formula & space group & theory & result \\
\hline
monoclinic Ru$_2$Y$_3$La$_2$ & C2/m, #12 & r²SCAN & calculated band gap 0.00 eV \\
Hf3Ti3Sn & P63/m & r²SCAN & resistivity times mean free path along worst axis 38.9 ×10⁻¹⁶ Ω m²; spin polarisation of current -1 % \\